Computed values

crystal  space group  functional  D(E) averaged from about 0.4 eV below to about 0.4 eV above EF [states/eV per atom]  G_Hill [GPa]  E_VRH [GPa]  elastic stiffness c11 [GPa]  elastic stiffness c12 [GPa]  elastic stiffness c13 [GPa]
Pd7Cu2  P-31m, No. 162  GGA-PBEsol  1.339  59.88  163.1  300.6  154.4  136.3